{"compound": "HfZr3", "space_group": "P63/mmc", "method": "PBE", "remark": "doubtful: it includes the strain energy of another functional's geometry", "formation energy from the elements [eV/atom]": -0.01}